## Bi2AuLi5 [R-3m]
r2SCAN+rVV10 results
E_form: -0.48 eV/atom

## Ta3Os3BeSi2 [P-62m]
r²SCAN results
E_form: -0.52 eV/atom

## KBa2GdO4 [I-42m]
r²SCAN results
E_form: -2.54 eV/atom

## Be2Ta2C3 [R-3m]
r²SCAN results
E_form: -0.49 eV/atom

## Mn2CaO4 [Fdd2]
r²SCAN results
E_form: -2.46 eV/atom

## Ra2LaBiO6 [I4/m]
HSE06 results
E_form: -2.33 eV/atom

## NiV2O6 [P-31m]
GGA-PBE results
E_form: -1.86 eV/atom

## CaKAs [P-6m2]
r2SCAN+rVV10 results
E_form: -0.76 eV/atom

## Zn5Ca4Li3 [Pm]
r²SCAN results
E_form: -0.19 eV/atom

## Cs2Li2O4H2 [Immm]
r²SCAN results
E_form: -1.42 eV/atom

## Pb2AgRhTh2 [P63mc]
r²SCAN results
E_form: -0.56 eV/atom

## cesium lithium tungstate [F-43m]
GGA-PBE results
E_form: -2.29 eV/atom

## Bi5HfLa3 [P63/mcm]
r²SCAN results
E_form: -0.96 eV/atom

## calcium hydride [Fm-3m]
GGA-PBE results
E_form: -0.54 eV/atom
experiment: CaH2 (Pnma): formation enthalpy = -186.2 kJ/mol (298 K)

## Mg10Ba3Cs4P10 [Immm]
LAK results
E_form: -0.91 eV/atom

## Be3Ti [R-3m]
GGA-PBE results
E_form: -0.20 eV/atom